Simulation summary

Task: estimate the r²SCAN+rVV10 shifted to the HSE06 gap result for platinum tribromide (R3̄, No. 148).
Answer: long-wavelength refractive index 2.91, high-frequency dielectric constant ε∞ 8.49, 589 nm refractive index 3.80, zero-frequency electronic birefringence Δn(0) 0.063, birefringence (λ = 589 nm) 0.497 and lowest photon energy with direct absorption coefficient α_dir ≥ 1 μm⁻¹ 1.77 eV

Task: estimate the r²SCAN+rVV10 shifted to the HSE06 gap result for AgAlBr4 (P-42c).
Answer: long-wavelength refractive index 1.81, high-frequency dielectric constant ε∞ 3.26, 589 nm refractive index 1.84, zero-frequency electronic birefringence Δn(0) 0.000, birefringence (λ = 589 nm) 0.001 and Abbe no. 32

Task: estimate the r²SCAN shifted to the HSE06 gap result for Ra₂LuTaO₆ (Fm3̄m, No. 225).
Answer: long-wavelength refractive index 2.04, high-frequency dielectric constant ε∞ 4.17, 589 nm refractive index 2.08, Abbe no. 39, lowest photon energy with direct absorption coefficient α_dir ≥ 1 μm⁻¹ 5.12 eV and calculated absorption onset energy minus bandgap 0.00 eV

Task: estimate the r²SCAN+U shifted to the HSE06 gap result for ZnMnO₂ (I4̄2d, No. 122).
Answer: long-wavelength refractive index 1.99, high-frequency dielectric constant ε∞ 3.96, 589 nm refractive index 2.17, zero-frequency electronic birefringence Δn(0) 0.002, birefringence (λ = 589 nm) 0.028 and lowest photon energy with direct absorption coefficient α_dir ≥ 1 μm⁻¹ 2.19 eV